Simulation summary

Formula, Space group, Functional, Result
CoTaTe5, "Cmcm, no. 63", r2SCAN+rVV10, real part of the dielectric function at 633 nm 5.8; imaginary part of the dielectric function at 633 nm 15
FrBa2Zn2F9, R3m, r²SCAN, EFG tensor eigenvalue V_zz for Fr 9.75 ×10²¹ V/m²; asymmetry parameter of the electric field gradient at Fr 0.00